Computed values

Ag₃AsSe₄ [P4̄3m]; DFT (PBEsol); density of states within about 0.2 eV of the Fermi level: 0.484 states/eV per atom; shear modulus (Hill average): 10.39 GPa; Young's modulus (Hill average): 29.40 GPa; elastic constant C11: 65.22 GPa; elastic constant C12: 54.25 GPa; elastic constant C44: 15.90 GPa
InRhZn₂ [I4̄m2]; DFT (PBEsol); volume: 15.1 Å³/atom
Pt2CuIn [I4/mmm]; PET-OMAD-S (machine-learned potential); formation energy: -0.37 eV/atom
CuMgY₂ [P4/mmm], same cell size and shape as MgY₂Ag; r2SCAN meta-GGA; mean distance to the nearest neighbour: 3.158 Å; mean distance from the Cu site to its 8 nearest neighbours: 3.092 Å
V5Pt3 [P-4m2]; PET-MAD-S 1.6 (machine-learned potential); elastic constant C44: 42.11 GPa; Poisson's ratio (Hill average): 0.359; longitudinal speed of sound in a polycrystal: 5.027 km/s; transverse speed of sound in a polycrystal: 2.354 km/s; elastic Debye temperature: 327.6 K
LaPd5Al2 [I4/mmm]; DFT (PBEsol); theoretical band gap: 0.00 eV
CaCoFeP₂ [I4̄m2], same cell size and shape as BaFeCoP₂; DFT (PBEsol); lowest optical phonon at the zone centre (negative if imaginary): 68.58 cm⁻¹
Li₂Pd₃Zn [P4/mmm]; AM05; volume: 13.1 Å³/atom
AuBa₂O₆Y [Fm3̄m]; r2SCAN meta-GGA; lowest optical phonon at the zone centre (negative if imaginary): 61.27 cm⁻¹; mean electronic relative permittivity: 5.243; long-wavelength refractive index (mean over directions): 2.290; birefringence (extraordinary less ordinary index): 0.000
In2Ga2AsP3 [P3m1]; CAM-B3LYP; theoretical band gap: 3.34 eV
Ga2AlP2As [I-4m2], -0.75% biaxial strain in the (001) plane; r2SCAN meta-GGA; strain normal to the (001) plane: 0.672 %
AlAuTe₂ [I4̄2d]; optB86b-vdW (remark: without LO-TO splitting); highest zone-center phonon: 304 cm-1
Ge₄Si [R3m]; GFN1-xTB (tight binding); volume: 23.9 Å³/atom
beta-BeO, uniaxial strain ε = +2% along [110]; DFT-LDA; energy relative to the unstrained cell: 2.807 meV/atom; uniaxial stress, positive in tension: 6.910 GPa
Hf₂InW [P4/mmm]; vdW-DF3-opt2; formation energy: -0.15 eV/atom
Br₃Cl₃LiNa₅ [P1]; PET-OMAD-S (machine-learned potential); shear modulus (Hill average): 2.73 GPa; Young's modulus (Hill average): 7.77 GPa; highest zone-centre vibration of the computed cell: 319.2 cm⁻¹; energy of mixing from Li2ClBr and Na2ClBr in the P-4m2 structure: 2.899 meV/atom; Poisson's ratio (Hill average): 0.422; longitudinal speed of sound in a polycrystal: 3.077 km/s
Nb₂O₁₂Sc₅ [C2/m], (100) in-plane biaxial strain of -1.5%; r2SCAN meta-GGA; density of states within about 0.4 eV of the Fermi level: 0.057 states/eV per atom; energy relative to the unstrained cell: 4.582 meV/atom; mean in-plane stress, positive in tension: -4.423 GPa
Ag₃C₆LiNa₂ [R32], uniaxial strain ε = +2.25% along [112̄0]; DFT (PBEsol); lowest optical phonon at the zone centre (negative if imaginary): 33.75 cm⁻¹; mean electronic relative permittivity: 3.825; long-wavelength refractive index (mean over directions): 1.956
Al₃Ir₂NiTi₃ [P6̄2m], (0001) in-plane biaxial strain of +3%; r2SCAN+rVV10; volume: 15.1 Å³/atom
RbAuO2 [C2/m]; DFT (PBEsol); hole mass (harmonic mean over directions): 1.421 m_e; shear modulus (Hill average): 14.67 GPa; Young's modulus (Hill average): 39.95 GPa; median energy of the optical transitions: 5.903 eV; Poisson's ratio (Hill average): 0.361
Ni₂PdZn₃ [P4/mmm]; MACE-MPA-0 (machine-learned potential) (remark: doubtful: the cell is unstable against strain in DFT); shear modulus (Hill average): 38.75 GPa; Young's modulus (Hill average): 106.2 GPa; elastic constant C11: 145.9 GPa; elastic constant C12: 131.6 GPa; elastic constant C13: 129.6 GPa; elastic constant C33: 154.9 GPa
MgTe₂Zn [I4̄2d], (110) in-plane biaxial strain of -0.5%; HSEsol+SOC; theoretical smallest direct gap: 2.439 eV; energy relative to the unstrained cell: 0.349 meV/atom; mean in-plane stress, positive in tension: -0.369 GPa
Ag₂GeS₄Sr [I222]; r2SCAN0; volume: 22.5 Å³/atom
KNaRbSb [P6₃mc]; r2SCAN0; volume: 39.2 Å³/atom